DFT results

According to r2SCAN + a Boltzmann size-effect model, Sc2RuIn (P4/mmm) ((100) top surface, current along [010], single crystal with fully diffuse surfaces) (remark: not checked against measurements; its bulk resistivity comes from a calculation that missed its lab check) has a thin-film resistivity at 295 K (5 nm thick) of 27.1 μΩ cm, a thin-film resistivity at 295 K (10 nm thick) of 22.9 μΩ cm and a thin-film resistivity at 295 K (20 nm thick) of 20.5 μΩ cm.
At the r2SCAN + a Boltzmann size-effect model level, CuAu-type LiBi ((110) surface orientation, in-plane transport direction orthogonal to [001], no grain boundaries, purely diffuse surface scattering) (remark: not checked against measurements; its bulk resistivity comes from a calculation that missed its lab check) shows a thin-film resistivity at 295 K (5 nm thick) of 24.8 μΩ cm, a thin-film resistivity at 295 K (10 nm thick) of 17.1 μΩ cm and a thin-film resistivity at 295 K (20 nm thick) of 13.1 μΩ cm.
According to r2SCAN + spin-orbit coupling + a Boltzmann size-effect model, CsCl-type LuPd (Fuchs–Sondheimer p = 0, no grain-boundary scattering, averaged over orientations) (remark: not checked against measurements; its bulk resistivity comes from a calculation that missed its lab check) has a thin-film resistivity at 295 K (5 nm thick) of 16.8 μΩ cm, a thin-film resistivity at 295 K (10 nm thick) of 12.5 μΩ cm, a thin-film resistivity at 295 K (20 nm thick) of 10.2 μΩ cm and a thin-film resistivity at 295 K (50 nm thick) of 8.94 μΩ cm.
According to r2SCAN + a Boltzmann size-effect model, MgPd5P (P4/mmm) ((100) surface orientation, in-plane transport direction orthogonal to [010], no grain boundaries, purely diffuse surface scattering) (remark: not checked against measurements; its bulk resistivity comes from a calculation that missed its lab check) has a thin-film resistivity at 295 K (5 nm thick) of 15.3 μΩ cm, a thin-film resistivity at 295 K (10 nm thick) of 12.2 μΩ cm and a thin-film resistivity at 295 K (20 nm thick) of 10.5 μΩ cm.
At the r2SCAN + a Boltzmann size-effect model level, Pt2CdZn (P4/mmm) ((101) surface orientation, in-plane transport direction orthogonal to [010], no grain boundaries, purely diffuse surface scattering) (remark: not checked against measurements; its bulk resistivity comes from a calculation that missed its lab check) shows a thin-film resistivity at 295 K (5 nm thick) of 8.68 μΩ cm, a thin-film resistivity at 295 K (10 nm thick) of 6.14 μΩ cm and a thin-film resistivity at 295 K (20 nm thick) of 4.67 μΩ cm.
At the r2SCAN + a Boltzmann size-effect model level, Al8Mo3 (C2/m) ((011) top surface, current in that plane and perpendicular to [100], single crystal with fully diffuse surfaces) (remark: not checked against measurements; its bulk resistivity comes from a calculation that missed its lab check; it has a gap in HSE06, so may be no metal) shows a thin-film resistivity at 295 K (5 nm thick) of 590 μΩ cm, a thin-film resistivity at 295 K (10 nm thick) of 415 μΩ cm and a thin-film resistivity at 295 K (20 nm thick) of 313 μΩ cm.
According to PBEsol + a Boltzmann size-effect model, LiPd (P-6m2) (Fuchs–Sondheimer p = 0, no grain-boundary scattering, averaged over orientations) (remark: not checked against measurements; its bulk resistivity comes from a calculation that missed its lab check) has a thin-film resistivity at 295 K (5 nm thick) of 19.5 μΩ cm, a thin-film resistivity at 295 K (10 nm thick) of 12.7 μΩ cm, a thin-film resistivity at 295 K (20 nm thick) of 8.97 μΩ cm and a thin-film resistivity at 295 K (50 nm thick) of 6.47 μΩ cm.
According to r2SCAN + a Boltzmann size-effect model, orthorhombic PdSi (single-crystalline, (101) top surface, I ∥ [010], specularity parameter p = 0 at all surfaces) (remark: not checked against measurements; its bulk resistivity comes from a calculation that missed its lab check) has a thin-film resistivity at 295 K (5 nm thick) of 31.6 μΩ cm, a thin-film resistivity at 295 K (10 nm thick) of 24.5 μΩ cm and a thin-film resistivity at 295 K (20 nm thick) of 20.6 μΩ cm.
At the RPBE + a Boltzmann size-effect model level, LuIr3B2 (P6/mmm) ((11-20) surface orientation, in-plane transport direction orthogonal to [0001], no grain boundaries, purely diffuse surface scattering) (remark: not checked against measurements; its bulk resistivity comes from a calculation that missed its lab check; the phonons aren't converged; the lattice has imaginary phonons at 295 K in one or more functionals) shows a thin-film resistivity at 295 K (5 nm thick) of 144 μΩ cm, a thin-film resistivity at 295 K (10 nm thick) of 130 μΩ cm and a thin-film resistivity at 295 K (20 nm thick) of 122 μΩ cm.
According to r2SCAN + a Boltzmann size-effect model, CsCl-type PdAl (Fuchs–Sondheimer p = 0, no grain-boundary scattering, averaged over orientations) (remark: not checked against measurements; its bulk resistivity comes from a calculation that missed its lab check) has a thin-film resistivity at 295 K (5 nm thick) of 15.6 μΩ cm, a thin-film resistivity at 295 K (10 nm thick) of 11.7 μΩ cm, a thin-film resistivity at 295 K (20 nm thick) of 9.51 μΩ cm and a thin-film resistivity at 295 K (50 nm thick) of 8.11 μΩ cm.
According to RPBE + a Boltzmann size-effect model, Ni2TaAl (Fm-3m) ((001) top surface, current in that plane and perpendicular to [110], single crystal with fully diffuse surfaces) (remark: not checked against measurements; its bulk resistivity comes from a calculation that missed its lab check; the lattice has imaginary phonons at 295 K in one or more functionals) has a thin-film resistivity at 295 K (5 nm thick) of 70.7 μΩ cm, a thin-film resistivity at 295 K (10 nm thick) of 66.2 μΩ cm and a thin-film resistivity at 295 K (20 nm thick) of 64.0 μΩ cm.
At the r2SCAN + a Boltzmann size-effect model level, CaPt5 (P6/mmm) (single-crystalline, (11-20) top surface, I ∥ [0001], specularity parameter p = 0 at all surfaces) (remark: not checked against measurements; its bulk resistivity comes from a calculation that missed its lab check) shows a thin-film resistivity at 295 K (5 nm thick) of 17.4 μΩ cm, a thin-film resistivity at 295 K (10 nm thick) of 15.6 μΩ cm and a thin-film resistivity at 295 K (20 nm thick) of 14.5 μΩ cm.